orthorhombic Cd2Ca [Imma] by r²SCAN -> energy of formation -0.38 eV/atom